DFT results

the intermediate in the aqueous cleavage of the Si-N bond of SiF₃-NHSiH₃ (a cluster model of silicon nitride) by HF (no further explicit waters, etchant at 1 mol/L, associative path; at this point: adduct) was studied in B3LYP-D4/C-PCM, where its d(Si–N) for the bond to the leaving group equals 1.948 Å.
an intact Si–Si bond near the interface between SiO₂ and relaxed Si₀.₂₅Ge₀.₇₅(001) (0.7 Å into the Si0.25Ge0.75 from interface 2, total charge 0, reaction: Si-Si + H2O → Si-OH + H-Si) was studied in HISS + transition-state theory with a kT/h prefactor (remark: one path at one site in one model; the bonds that change differ from those named; the reactants have a lower arrangement; not checked against measurements), where its common logarithm of the forward rate coefficient in s⁻¹, with zero-point correction, at 125 °C equals -11.3 and its common logarithm of the forward rate coefficient in s⁻¹, with zero-point correction, at 400 °C equals -1.2.
An O atom (neighbours Ga at 1.85 Å (which has 4 O), Ga at 1.86 Å (5 O), Zn at 2.00 Å (4 O); 1.65 Å from the defect) at an O vacancy (charge +2; the missing O was bonded to 2 Ga and 1 Zn; nearest metals Zn at 1.8 Å, Ga at 2.0 Å, Ga at 2.4 Å, Ga at 3.0 Å and Zn at 3.2 Å) in gallium zinc oxide (amorphous, 1 Ga per 1 Zn) was studied in r2SCAN ΔSCF (remark: not checked against measurements; a learned potential made the glass; without the cell's charged background, about 0.2 eV higher per unit of positive charge), where its O 1s core-level binding energy shift relative to the O average in the defect-free film equals 0.31 eV.
The Cu-vacancy pair (Cu_Zn–Vac_Zn) in ZnO (total magnetic moment 3 μB for q = 0 and 2 μB for q = -1) was studied in hybrid DFT (HSE06) (remark: a lower electronic state was found; such energies were too low in their lab check), where its vertical luminescence energy for conduction-band electron capture, initial defect charge 0 equals 0.91 eV, its E_abs for electron photoemission to the conduction band from q = -1 (vertical) equals 2.34 eV, its vertical emission energy for recombination of a valence band hole with the defect in charge state -1 equals 0.20 eV and its vertical excitation energy from the VBM to the defect level, initial charge state 0 equals 1.64 eV.
Within B3LYP-D4/C-PCM, the second intermediate in the aqueous cleavage of the Si-O bond of Si(OH)2-O in the ring Si(OH)2O(SiH2O)3 (a cluster model of SiO2) by H2PO4⁻ (3 further explicit waters, etchant at 1 mol/L, associative path; at this point: adduct) is found to have a d(Si–O) for the bond to the leaving group of 2.005 Å.
The band of the bend of SiH bonded to three Si (2 modes per cell) at the reacting site before the step Br* + H* → HBr(g) (at the two atoms of one dimer (Si-Br and Si-H)) on otherwise clean Si(001)-2×1 (2.4 nm² cell) was studied in rev-vdW-DF2, where its intensity-weighted centroid of the harmonic frequencies equals 593 cm⁻¹.
cleavage of WO₂Cl₂* into WO₂Cl* + Cl* on a tetragonal WSi₂(112) slab terminated by Si and pre-covered by 4.0 N(CH₃)₂ per nm² (surface cell area 1.24 nm²) was studied in optB88-vdW//rev-vdW-DF2 (remark: the same calculation in rev-vdW-DF2 missed its lab check on clean surfaces' barriers; the surface itself rearranges; the layer rearranges into a higher form than its reference, and a lower one may exist; the saddle has no imaginary mode on a rigid slab), where its activation barrier relative to the adsorbed reactant equals 0.80 eV.
Within optB88-vdW on rev-vdW-DF2 geometries, an ordered monolayer of the sulfonic acid C8H18O3S (R-SO3H → RSO3* + ½ H2, R = octyl) on bare Pt(111) (4.28 molecules per nm², 2 per cell) (remark: not checked against measurements; noisy by about 0.05 eV) is found to have a bare-substrate work function of 6.00 eV.